DFT (PBEsol) run on VCo3 in Pm-3m finished: magnetic moment = 0.00 μB per atom
r2SCAN meta-GGA run on ScAlO3 in P63/mmc finished: magnetic moment = 0.00 μB per atom
r2SCAN meta-GGA run on KPaN2 in R-3m finished: magnetic moment = 0.00 μB per atom
r2SCAN meta-GGA run on Ca3Ta4O12 in R32 finished: magnetic moment = 0.00 μB per atom
r2SCAN meta-GGA run on PdTi2Te4 in C2/m finished: magnetic moment = 0.00 μB per atom
r2SCAN meta-GGA run on Co3CuSi8 in Pm-3m finished: magnetic moment = 0.00 μB per atom
r2SCAN meta-GGA run on NH4NaLi2Lu3Be2F17 in P31c finished: magnetic moment = 0.00 μB per atom
r2SCAN meta-GGA run on Hf5Zr4 in P63/mcm finished: magnetic moment = 0.00 μB per atom
r2SCAN meta-GGA run on Ni5ZnSi2 in Cmmm finished: magnetic moment = 0.00 μB per atom
r2SCAN meta-GGA run on β-tridymite SiO2 in P63/mmc finished: magnetic moment = 0.00 μB per atom
r2SCAN meta-GGA run on BiGaGe7O18 in P-1 finished: magnetic moment = 0.00 μB per atom
r2SCAN meta-GGA run on PbMg2O4 in Imma finished: magnetic moment = 0.00 μB per atom
r2SCAN meta-GGA run on FeCo3Si8 in Pm-3m finished: magnetic moment = 0.00 μB per atom
r2SCAN+rVV10 run on InGaTeO6 in P321 finished: magnetic moment = 0.00 μB per atom
r2SCAN meta-GGA run on ErAl3 in Pm-3m (remark: 4f moments left out) finished: magnetic moment = 0.00 μB per atom; vs experiment: saturation moment per atom = 1.55 μB (saturation reported difficult to reach)
r2SCAN meta-GGA run on Ca2CdZnZr2Ti2O12 in P42 finished: magnetic moment = 0.00 μB per atom